Computed values

At the DFT-r2SCAN level, AgZnSn2As4 (space group I-4) shows a magnetization M of 0.00 μB per atom.
According to DFT-r2SCAN, LuPt (space group Pm-3m) has a magnetization M of 0.00 μB per atom.
According to r2SCAN+rVV10, Cd35HgSe12Te24 (space group P-4m2) has a magnetization M of 0.00 μB per atom.
According to DFT-r2SCAN, CaHg2 (space group P6/mmm) has a magnetization M of 0.00 μB per atom.
According to r2SCAN+rVV10, SnAs3 (space group R-3m) has a magnetization M of 0.00 μB per atom.
At the DFT-r2SCAN level, Co4GaGe5 (space group P-3m1) shows a magnetization M of 0.00 μB per atom.
According to DFT-HSE06, MgO5Sn2 (space group Cmcm) has a magnetization M of 0.00 μB per atom.
According to DFT-r2SCAN, B11C3N10 (space group P-6m2) has a magnetization M of 0.00 μB per atom.
According to DFT-r2SCAN, magnesium diarsenate (Mg2As2O7) (space group P21/c) has a magnetization M of 0.00 μB per atom.
According to DFT-r2SCAN, Pr2MgO4 (space group I4/mmm) (remark: 4f moments left out) has a magnetization M of 0.00 μB per atom.
At the DFT-r2SCAN level, Hf2PSi7Zr2 (space group P-1) shows a magnetization M of 0.00 μB per atom.
At the r2SCAN+rVV10 level, FGaO (space group P-3) shows a magnetization M of 0.00 μB per atom.